DFT results

Calculations on BaAgSO (Pmmm) with MACE-MPA-0 (machine-learned potential) (remark: doubtful: the cell and its end members may not have kept one structure) yield an energy relative to the composition-weighted average of BaAgO2 and BaAgS2 in their P4/mmm forms of 102.2 meV per atom.
Calculations on Ba2Ag2SO3 (Fmmm) with r²SCAN (remark: doubtful: the cell and its end members may not have kept one structure) yield an energy relative to the composition-weighted average of BaAgO2 and BaAgS2 in their P4/mmm forms of 133.5 meV per atom.